Simulation summary

Compound	Space group	Theory	Result
Cs3AsCl6	P21/c	r2SCAN+rVV10 shifted to the HSE06 gap	refractive index at 589 nm for light polarized at 15° to a 1.86; index of refraction at 589 nm for light polarized 19° from the c-axis 1.87; n_b(589 nm) 1.87
Hg7P4Br6	P21/c	r2SCAN+rVV10 shifted to the HSE06 gap	n_b(589 nm) 2.84; index of refraction at 589 nm for light polarized 39° from the c-axis 2.87; refractive index at 589 nm for light polarized at 25° to a 2.99
Cu2CoB2O6	P21/c	r2SCAN+U shifted to the HSE06 gap	refractive index at 589 nm for light polarized at 23° to a 1.79; index of refraction at 589 nm for light polarized 27° from the c-axis 2.01; n_b(589 nm) 2.12
KMnCrF6	P-31c	r2SCAN+U shifted to the HSE06 gap	refractive index perpendicular to the c axis at 589 nm 1.46; refractive index for 589 nm light polarised parallel to the c-axis 1.43
Li4SnVO6	C2	r2SCAN+U shifted to the HSE06 gap	index of refraction at 589 nm for light polarized 38° from the c-axis 1.91; n_b(589 nm) 2.02; refractive index at 589 nm for light polarized at 19° to a 2.08
HgInGaTe4	I-4	r2SCAN shifted to the HSE06 gap+SOC	refractive index perpendicular to the c axis at 589 nm 3.93; refractive index for 589 nm light polarised parallel to the c-axis 3.88
C4H12Cl3CuN2	C2/c	r2SCAN+rVV10 shifted to the HSE06 gap	index of refraction at 589 nm for light polarized 46° from the c-axis 1.67; refractive index at 589 nm for light polarized at 40° to a 1.71; n_b(589 nm) 1.73
TlGd(PO4)2	I-4m2	r2SCAN shifted to the HSE06 gap	refractive index perpendicular to the c axis at 589 nm 1.87; refractive index for 589 nm light polarised parallel to the c-axis 1.92
K2Ga2As2O7	P-3m1	r2SCAN shifted to the HSE06 gap	refractive index perpendicular to the c axis at 589 nm 1.73; refractive index for 589 nm light polarised parallel to the c-axis 1.68
Na2TlVBr6	P1	r2SCAN+U+rVV10 shifted to the HSE06 gap	n(589 nm) at 39° from the b axis 2.05; index of refraction at 589 nm for light polarized 45° from the c-axis 2.15; index of refraction at 589 nm along another principal axis inclined at 45° to c 2.18
FrCeCdTe3	Cmcm	r2SCAN+rVV10 shifted to the HSE06 gap	n (E ∥ a, λ = 589 nm) 2.50; n_b(589 nm) 2.38; refractive index for 589 nm light polarised parallel to the c-axis 2.52
Ni2In-type strontium hydride	-	r2SCAN shifted to the HSE06 gap	refractive index perpendicular to the c axis at 589 nm 2.12; refractive index for 589 nm light polarised parallel to the c-axis 2.04
RbCmSe2	R-3m	r2SCAN+rVV10 shifted to the HSE06 gap	refractive index perpendicular to the c axis at 589 nm 2.57; refractive index for 589 nm light polarised parallel to the c-axis 2.35
C15H18ClNO	P21	r2SCAN+rVV10 shifted to the HSE06 gap	index of refraction at 589 nm for light polarized 26° from the c-axis 1.65; refractive index at 589 nm for light polarized at 50° to a 1.75; n_b(589 nm) 1.82
Rb2MgSnS4	I-4	r2SCAN+rVV10 shifted to the HSE06 gap	refractive index perpendicular to the c axis at 589 nm 2.15; refractive index for 589 nm light polarised parallel to the c-axis 2.04
Rb3SmDy2Se6	C2/m	r2SCAN+rVV10 shifted to the HSE06 gap	RI (λ = 589 nm, ⊥ ab plane) 2.31; n_b(589 nm) 2.47; n (E ∥ a, λ = 589 nm) 2.47